Simulation summary

GGA-PBEsol gives L12 titanium trialuminide (-0.5% strain applied along the [110] axis) a density of states within about 0.2 eV of the Fermi level of 0.591 states/eV per atom, a mean Fermi velocity of 5.202 10⁵ m/s, an energy relative to the unstrained cell of 0.288 meV/atom and a uniaxial stress, positive in tension of -0.994 GPa. optB88-vdW gives barium indium zinc germanide (BaInZn2Ge) in #44 a density of states within about 0.2 eV of the Fermi level of 0.260 states/eV per atom. GGA-PBEsol predicts that Ta2Co in I4/mcm (+1% biaxial strain in the (110) plane) (remark: doubtful: the average over energy may be far from the value at the Fermi level itself, and can even change the other way) has a density of states within about 0.2 eV of the Fermi level of 0.848 states/eV per atom. r²SCAN predicts that molybdenum diarsenide (MoAs2) in #194 (at the lattice parameters of CrAs2) has a density of states within about 0.2 eV of the Fermi level of 0.124 states/eV per atom. HISS predicts that the Ca-Pd-Al compound CaPdAl6 in #123 (under biaxial strain of -2.4% in the (001) plane) has a density of states within about 0.2 eV of the Fermi level of 0.232 states/eV per atom and a mean in-plane stress, positive in tension of -1.813 GPa. r²SCAN gives Cu2Au2ZrScMg2 in #115 (at the lattice parameters of Mg2ScZrAu2Ag2) a density of states within about 0.2 eV of the Fermi level of 0.581 states/eV per atom. GGA-PBEsol predicts that yttrium manganese fluoride (YMnF6) in #225 has a density of states within about 0.2 eV of the Fermi level of 0.493 states/eV per atom, a spin polarisation near the Fermi level of 100 % and a largest spin moment on one atom of 3.417 μB. HSE predicts that strontium copper silver arsenide (Sr3CuAg2As3) in #155 ((10-10) biaxial strain, ε∥ = -3%, ε⊥ = 0) has a density of states within about 0.2 eV of the Fermi level of 0.060 states/eV per atom, an energy relative to the unstrained cell of 18.89 meV/atom and a mean in-plane stress, positive in tension of -4.422 GPa. DFT-LDA gives AgGeSb in F-43m (on the lattice of AgSnSb) a density of states within about 0.2 eV of the Fermi level of 0.287 states/eV per atom and a mean Fermi velocity of 6.126 10⁵ m/s. GGA-PBEsol gives CaAuSb in P63mc a density of states within about 0.2 eV of the Fermi level of 0.062 states/eV per atom. DFT-LDA predicts that the Y-Au-Ga compound YAuGa in #194 has a density of states within about 0.2 eV of the Fermi level of 0.444 states/eV per atom. HSE predicts that Nb4ZnGeC2 in P-6m2 (on the lattice of Nb4AlGeC2) has a density of states within about 0.2 eV of the Fermi level of 0.349 states/eV per atom. vdW-DF2 predicts that the Ir-Cu compound IrCu in #221 has a density of states within about 0.2 eV of the Fermi level of 2.078 states/eV per atom, a mean Fermi velocity of 2.742 10⁵ m/s, an elastic constant C11 of 172.5 GPa, an elastic constant C12 of 172.9 GPa and an elastic constant C44 of 91.43 GPa. GGA-PBEsol predicts that the Mg-La-Cu compound MgLaCu2 in #225 (under biaxial strain of +2.4% in the (111) plane) has a density of states within about 0.2 eV of the Fermi level of 0.745 states/eV per atom, a mean Fermi velocity of 4.112 10⁵ m/s and a mean in-plane stress, positive in tension of 1.804 GPa. DFT-LDA gives AgPdO2 in Pmmm (on the lattice of AgCuO2) a density of states within about 0.2 eV of the Fermi level of 0.368 states/eV per atom and a mean Fermi velocity of 3.452 10⁵ m/s. WC gives Sc2HfN3 in P-3m1 a density of states within about 0.2 eV of the Fermi level of 0.178 states/eV per atom.